First-principles data

Formula, Case, Method, Remark, Thermodynamic transition level ε(0/-2) relative to the 4H-SiC valence band maximum [eV]
C on Si's site near the interface of SiO2 on the polar faces of 4H-SiC (model 3), "1.6 Å into the 4H-SiC from interface 2, the C face, (000-1), of 4H-SiC against SiO2, at a site bonded to 4 C", r2SCAN, one site in one model; one charge is only metastable; includes a wider rearrangement of the stack; the same calculation in HSE06 missed its lab check, 2.83